DFT results

crystal & case & theory & remark & Arrhenius E$_{des}$ for intact molecular desorption at 250 °C [eV] & log₁₀ of the Arrhenius prefactor for desorption of the intact molecule, in s⁻¹, at 250 °C & base-10 logarithm of the rate constant for desorption of the intact molecule in s⁻¹ at 150 °C & base-10 logarithm of the rate constant for desorption of the intact molecule in s⁻¹ at 250 °C \\
\hline
amorphous HfO2 with 6.7 OH per nm² & tetrakis(dimethylamido)hafnium adsorbed on a full inhibitor layer of 1-hexyne (bound by BuCCH + OH* → C6H9* + H2O; 5.0 per nm²), 1.19 nm² cell & transition-state theory on r2SCAN+rVV10 & not checked against measurements; one patch of a glass that a learned potential made; with estimated vibrations & 0.68 & 19.1 & 11.0 & 12.6 \\